| Crystal | Symmetry | Case | Theory | Hole mass (harmonic mean over directions) [m_e] | Energy relative to the unstrained cell [meV/atom] | Uniaxial stress, positive in tension [GPa] |
|---|---|---|---|---|---|---|
| ordered GaTe0.25Se0.75 | P63mc, no. 186 | +0.5% strain applied along the [1-100] axis | DFT (LDA) | 0.111 | 0.166 | 0.413 |